DFT results

| formula | symmetry | system | functional | remark | result |
|---|---|---|---|---|---|
| luberoite (Pt5Se4) | - | T = 600 K | r2SCAN | metallic, and in good metals electrons carry most of the heat; by PBEsol, their part is 33 W/(m K) at 300 K; the lattice part leaves out scattering by electrons, so may be too high | lattice contribution to the thermal conductivity 4.3 W/m·K; κ_lat without phonon-isotope scattering 4.3 W/m·K; lattice thermal conductivity at a grain size of 100 nm 3.0 W/m·K; lattice thermal diffusivity (D_lat) 2.0 mm²/s; CV/V 2.18 MJ/(m³ K); heat-capacity-weighted mean anharmonic linewidth relative to frequency (%) 1.1 |
| SrNb2O4 | Pbcm | - | r²SCAN+SOC | - | undoped electrical conductivity over relaxation time at 900 K 0.0023 ×10¹⁸ per Ω m s |
| AgZn2AlSe4 | I-42m | - | r2SCAN | - | NLO coefficient d_powder 16.0 pm/V; maximum SHG coefficient d for parallel pump and harmonic polarizations 21.8 pm/V; nonlinear optical Miller delta δM 0.105 pm/V |
| Ba2Ca2SbAsO | I4mm | - | r²SCAN and r²SCAN+rVV10 | signs depend on the cell's orientation | ionic Pockels tensor component r13^ion 3.28 pm/V; ionic Pockels tensor component r33^ion -0.67 pm/V; ionic Pockels tensor component r51^ion -0.26 pm/V |